formula & symmetry & theory & remark & result \\
\hline
ordered In₀.₂₅Al₀.₇₅N & P2₁ & r2SCAN & - & calculated smallest direct gap 3.13 eV \\
RuTa₂O₇ & Pnna & r2SCAN+rVV10 & - & V/N 11.5 A^3/atom \\
Bi₃NbO₅ & P-1 & r2SCAN+rVV10 & - & formation energy -1.76 eV atom⁻¹ \\
Cs₄WS₅ & P2₁/m & a fit to the RPA's screening (on r2SCAN's bands) & - & screening parameter μ 1.13 Å⁻¹ \\
Mn3SiO8 & P-3m1 & r2SCAN & - & maximum local moment m_max 2.39 μ_B; net magnetization 0.00 T; energetic preference for ferromagnetism over the lowest-lying alternative ordering -14 meV per magnetic atom \\
Rh₄TcO₈ & R-3m & r2SCAN & - & crystallographic density D_x 6.93 g/cc; energy relative to the most stable decomposition products 285 meV/atom; cohesive energy of the solid 4.71 eV atom⁻¹; DOS(E_F) 0.45 per eV per atom \\
LaYIrO₅ & C2/m & HSE06 & the magnetic order is undecided & magnetization M 0.12 μB/atom \\
CoRuO2(BO3) & C2221 & r2SCAN+U & - & crystallographic density D_x 5.52 g/cc; energy relative to the most stable decomposition products 117 meV/atom \\